PET-OMat-S (machine-learned potential) run on HfGe3Si2N8 in R3m, No. 160, neutral vacant nitrogen site (next to 2 Ge, 1 Hf and 1 Si), 28-atom simulation cell, with respect to the elemental phases finished: defect formation energy = 2.1 eV
MACE-MPA-0 (machine-learned potential) run on SiO2 in Pmma, neutral O vacancy (site 1 of 4), 36-atom cell, Si-rich finished: defect formation energy = 2.0 eV
PBEsol run on ScGa5Al2N8 (scandium gallium aluminum nitride) in Cm, No. 8, neutral vacant nitrogen site (site 4 of 8), 32-atom simulation cell, with respect to the elemental phases finished: defect formation energy = 4.4 eV
r2SCAN run on V6MoAl in Pm-3, neutral Mo-on-V antisite, 32-atom cell, from the pure elements finished: defect formation energy = -0.1 eV